Calculations on Al4NP3 [R3m, #160] with HSE06 yield an incompressibility of 103 GPa.

With PET-OMat-S (machine-learned potential), we obtain for ZrNiCuAl [F-43m] a vL (polycrystal) of 5.362 km/s, a transverse sound velocity vt of the polycrystalline aggregate of 2.517 km/s and a Debye temperature from elastic constants of 344.7 K.

Calculations on hexagonal FeGe [P6/mmm] (-3.6% uniaxial strain along [1-100]) with r²SCAN yield an a of 4.871 Å, a c lattice constant of 4.125 Å, a theoretical density of 7.371 g cm⁻³, a mean nearest-neighbour (NN) spacing of 2.456 Å, a shortest center-to-vertex distance in the Fe coordination polyhedron of 2.435 Å and a longest Fe bond length in the first coordination shell of 2.529 Å. In experiments on unstrained FeGe (hexagonal, P6/mmm), a = 5.003 Å (X-ray diffraction).

With LDA, we obtain for WSTe [R3m, #160] (under 0.5 GPa pressure) a volume of 20.0 Å³ per atom.

With r2SCAN+D3(BJ)-ATM, we obtain for Al4N3P [Cm, #8] a volume of 12.5 Å³ per atom.

With HSE06, we obtain for Ti6Mo2Cu3Ni [I4mm] a N(E) within ~0.4 eV of EF of 0.783 states/eV per atom.

With PBEsol, we obtain for TaNbCo3Cu [R3m] (+3% biaxial strain in the (0001) plane) a volume of 12.9 Å³ per atom.

With DD-RSH-CAM, we obtain for GaAl2PAs2 [I-4m2] (+1.2% biaxial strain in the (001) plane) a calculated smallest direct gap of 2.067 eV.

Calculations on tungsten aluminum oxide (WAlO4) [C2/m, #12] with PET-OMat-S+D3(BJ) (machine-learned potential) (remark: doubtful) yield a minimum optical phonon frequency ω_min at the Γ point (imaginary modes negative) of 149.1 cm⁻¹.

Calculations on Lu4Pd3PtBi4 intermetallic [P-43m, #215] with PET-OMat-S (machine-learned potential) yield a minimum optical phonon frequency ω_min at the Γ point (imaginary modes negative) of 71.57 cm⁻¹.

With r²SCAN, we obtain for RhIn2 [Cmc21] (+3% uniaxial strain along [001]) a longest In bond length in the first coordination shell of 2.731 Å and an avg. transverse strain εT of -1.268 %.

Calculations on Mg3SeTe2 [I-4m2, #119] with PBEsol yield an elastic tensor component C33 of 47.06 GPa, an elastic tensor component C44 of 17.58 GPa, a VRH Poisson's ratio of 0.358, a vL (polycrystal) of 3.928 km/s, a transverse sound velocity vt of the polycrystalline aggregate of 1.848 km/s and a Debye temperature from elastic constants of 197.5 K.